Simulation summary

Crystal; System; Functional; Remark; Result
NH2 adsorbed on GaN(10-10) carrying a single OH on every top-layer Ga and a single H on every top-layer N; coverage 1.01 per nm², intact; r2SCAN+rVV10; -; "Bader charge on the adsorbate (net, positive for electron loss) -0.01 e; adsorption-induced vacuum level shift -0.13 eV; absolute Hirshfeld spin moment of the adsorbate 0.94 μ_B"
SiHCl3 adsorbed on (100)-oriented, Co/Si-terminated CoSi after prior adsorption of 8.5 Cl atoms per nm²; 1.17 nm² cell; rev-vdW-DF2; the surface itself rearranges; "Bader charge on the adsorbate (net) 0.00 e; change in surface work function after adsorption 0.21 eV; upper end of the adsorbate's harmonic vibrational spectrum 2256 1/cm"